DFT results

compound & functional & remark & result \\
\hline
Os-for-Pt substitution in a freestanding 1T-phase PtS$_2$ monolayer & rev-vdW-DF2 & not checked against measurements & formation energy when neutral (from hcp Os and fcc Pt) 1.58 eV \\
Ti_ad on free-standing ML 2H-WSe$_2$ at 2% tensile biaxial strain & rev-vdW-DF2 & not checked against measurements & charge-neutral formation energy, hcp Ti reference 2.18 eV \\